Computed values

a lone Au adatom on otherwise adsorbate-free α-Al2O3(0001) was studied in GGA-PBEsol (remark: the same calculation in r2SCAN+rVV10 missed its lab check on barriers), where its lowest-barrier direction's hop activation energy equals 0.253 eV. a single Mo adatom on one layer of pseudomorphic Co on Cu(111) was studied in GGA-PBEsol (remark: not checked against measurements; the added element's arrangement is assumed), where its lowest-barrier direction's hop activation energy equals 0.362 eV. a lone Mo adatom on two epitaxial Ir monolayers strained to the in-plane lattice of the underlying Rh(111) was studied in r2SCAN+rVV10 (remark: not checked against measurements; the program warned about an electronic state; the slab's magnetism may be an artefact; the added element's arrangement is assumed), where its lowest-barrier direction's hop activation energy equals 0.554 eV. Within r2SCAN+rVV10, a single Ir adatom on Ru(0001) under 3% of biaxial tension (remark: not checked against measurements) is found to have a lowest-barrier direction's hop activation energy of 0.653 eV. a single Pt adatom on unpassivated Ti-terminated TiN(111) was studied in rev-vdW-DF2 (remark: the same calculation in r2SCAN+rVV10 missed its lab check on barriers; the program warned about an electronic state), where its lowest-barrier direction's hop activation energy equals 0.257 eV. Within r2SCAN+rVV10, a single Ru atom adsorbed on Mo(110) precovered with a (2×1) half monolayer of O in threefold hollows (remark: this method missed its lab check on barriers; the adatom is metastable, as it's lower once it enters or rearranges the surface; it may sink or react before it hops) is found to have a lowest-barrier direction's hop activation energy of 0.977 eV and a surface migration energy by the hopping mechanism, second easiest direction of 1.226 eV. an isolated Cu adatom on W(110) with 25% Cr in the top layer was studied in RPBE (remark: not checked against measurements; the slab's magnetism may be an artefact; the added element's arrangement is assumed), where its lowest-barrier direction's hop activation energy equals 0.318 eV. a single Ru adatom on fcc Co(111) was studied in RPBE (remark: the same calculation in r2SCAN+rVV10 missed its lab check on barriers), where its lowest-barrier direction's hop activation energy equals 0.106 eV. one adsorbed Pt atom on the bare (110) surface of InP was studied in GGA-PBEsol (remark: the same calculation in r2SCAN+rVV10 missed its lab check on barriers; the adatom is metastable, as it's lower once it enters or rearranges the surface; it may sink or react before it hops), where its lowest-barrier direction's hop activation energy equals 0.754 eV and its surface migration energy by the hopping mechanism, second easiest direction equals 1.280 eV. one adsorbed C atom on an Al(111) substrate was studied in RPBE (remark: the same calculation in r2SCAN+rVV10 missed its lab check on barriers), where its lowest-barrier direction's hop activation energy equals 0.551 eV. Within rev-vdW-DF2, a single Mo adatom on monolayer WSe2 (remark: the same calculation in r2SCAN+rVV10 missed its lab check on barriers) is found to have a lowest-barrier direction's hop activation energy of 0.109 eV. Within GGA-PBEsol, a single Co adatom on bare α-quartz SiO2(0001), closed by siloxane bridges (remark: the same calculation in r2SCAN+rVV10 missed its lab check on barriers) is found to have a lowest-barrier direction's hop activation energy of 0.094 eV and a surface migration energy by the hopping mechanism, second easiest direction of 0.101 eV. Within RPBE, an isolated Cu adatom on Ta(110) with 25% In in the top layer (remark: not checked against measurements; the added element's arrangement is assumed) is found to have a lowest-barrier direction's hop activation energy of 0.699 eV. a single Ru adatom on monolayer MoS2 under 1.5% of biaxial tension was studied in GGA-PBEsol (remark: the same calculation in r2SCAN+rVV10 missed its lab check on barriers), where its lowest-barrier direction's hop activation energy equals 0.972 eV. one adsorbed F atom on the bare (10-10) surface of AlN was studied in rev-vdW-DF2 (remark: the same calculation in r2SCAN+rVV10 missed its lab check on barriers), where its lowest-barrier direction's hop activation energy equals 0.390 eV and its surface migration energy by the hopping mechanism, second easiest direction equals 2.843 eV. Within GGA-PBEsol, one adsorbed Ni atom on an Ir(111) substrate (remark: the same calculation in r2SCAN+rVV10 missed its lab check on barriers; functionals disagree on its spin) is found to have a lowest-barrier direction's hop activation energy of 0.223 eV. a single Cu adatom on monolayer MoSe2 was studied in rev-vdW-DF2 (remark: the same calculation in r2SCAN+rVV10 missed its lab check on barriers), where its lowest-barrier direction's hop activation energy equals 0.206 eV. Within RPBE, a single Mg adatom on clean tetragonal W2N(001) (β-Mo2N structure) (remark: the same calculation in r2SCAN+rVV10 missed its lab check on barriers; the surface is metastable, as it has a lower form) is found to have a lowest-barrier direction's hop activation energy of 0.424 eV. Within RPBE, one adsorbed O atom on an Ni(111) substrate (remark: the same calculation in r2SCAN+rVV10 missed its lab check on barriers) is found to have a lowest-barrier direction's hop activation energy of 0.500 eV. Within RPBE, a single Pt adatom on Pt(111) with a quarter monolayer of O (remark: not checked against measurements; the adatom is metastable, as it's lower once it enters or rearranges the surface; the added element's arrangement is assumed) is found to have a lowest-barrier direction's hop activation energy of 0.747 eV. Within GGA-PBEsol, a single Ir atom adsorbed on Si(111) with a monolayer of H (one atop each top-layer Si atom) (remark: the same calculation in r2SCAN+rVV10 missed its lab check on barriers; the search for paths was incomplete; a saddle lies slightly off the traced path; it lies within the top layers, so is no ordinary adatom) is found to have a lowest-barrier direction's hop activation energy of 0.834 eV.